- α-quartz SiO2(10-10) with 7.6 vicinal silanols per nm², after adsorbing 1.5 HF per nm², in-plane supercell area: 1.31 nm2: r²SCAN+rVV10 total number of ruptured back bonds in the cell 0